Simulation summary

crystal & symmetry & system & experiment & theory & remark & result \\
\hline
trigonal hafnium ruthenium iodide HfRuI6 & P-31m, trigonal & +1.5% biaxial strain in the (0001) plane, other dimensions held & - & LDA & - & calculated band gap 1.08 eV \\
marcasite iron disulfide & - & at 8 GPa & - & B1WC & - & calculated direct gap E_g,dir 2.815 eV \\
cubic LiScPtSn intermetallic & F-43m, cubic & - & - & GGA-PBEsol & - & atomic volume 16.7 Å³ per atom \\
La3N2S & P-3m1 & - & - & MACE-MPA-0 (machine-learned potential) & - & E_f -1.67 eV atom⁻¹ \\
rhombohedral BaSrPdZn intermetallic & R3m, rhombohedral & - & - & HSEsol & - & atomic volume 34.9 Å³ per atom \\
orthorhombic AlGa5P4Sb2 & Pmm2, orthorhombic & -0.75% biaxial strain in the (001) plane & - & HSE06 & without LO-TO splitting & highest phonon wavenumber at q = 0 (without LO–TO splitting) 422 cm⁻¹ \\
monoclinic TiAg2In intermetallic & P2/m, monoclinic & - & - & GGA-PBEsol & - & atomic volume 17.8 Å³ per atom \\
orthorhombic arsenic trisulfide & Pnma, orthorhombic & - & As2S3 (amorphous): optical gap = 2.28 eV (300 K, photon energy where absorption coefficient is 100 cm-1, optical absorption) & MN15 & - & calculated band gap 3.12 eV \\
hexagonal calcium telluride & P6_3/mmc, hexagonal & at 1.5 GPa & - & r²SCAN & - & lowest ω_opt(Γ) (< 0 if imaginary) 89.72 cm⁻¹; direction-averaged optical dielectric constant 5.961; mean long-wavelength refractive index 2.442; refractive index difference n_e − n_o 0.008 \\
MgAs2 & I4122 & - & - & r²SCAN & - & elastic stiffness constant C13 29.60 GPa; elastic stiffness constant C33 90.25 GPa; elastic stiffness constant C44 27.16 GPa; isotropic Poisson ratio (VRH) 0.294 \\
TeSe2 & C2 & -3% uniaxial strain along [010] & - & r2SCAN+D3(BJ) & - & lowest ω_opt(Γ) (< 0 if imaginary) 105.9 cm⁻¹ \\
BaAu2InS4 & I222 & - & - & r²SCAN & - & atomic volume 24.8 Å³ per atom \\
hexagonal Y3NiIn2Al3 intermetallic & P-62m, hexagonal & - & - & r²SCAN & - & DOS within ~0.2 eV of E_F 0.302 states/eV per atom \\
MgLu2GeO6 & R3 & +2.4% biaxial strain in the (0001) plane & - & HSE06 & - & calculated band gap 5.56 eV \\
tetragonal AlInCu2Ni2Ti2 & P-4m2, tetragonal & on the lattice of Ti2Pt2Cu2InAl & - & HSE06 & - & DOS within ~0.2 eV of E_F 0.391 states/eV per atom \\
orthorhombic KIn2 intermetallic & Imma, orthorhombic & - & - & r²SCAN & - & atomic volume 31.9 Å³ per atom \\